We ran r2SCAN meta-GGA on KMgPO4 in No. 4 and found that its maximum thickness-shear electromechanical coupling coefficient k² is 11.3 %.
When Hf2ZrGeO8 in No. 121 is calculated with r2SCAN meta-GGA, the maximum thickness-shear electromechanical coupling coefficient k² is 78.8 %.
We ran r2SCAN meta-GGA on Zn8Zr7TiN16 in Pm and found that its maximum thickness-shear electromechanical coupling coefficient k² is 24.2 %, its max. clamped-film piezoelectric constant e31,f is 2.09 C m⁻² and its (e31,f²/ε)_max is 24.4 GPa.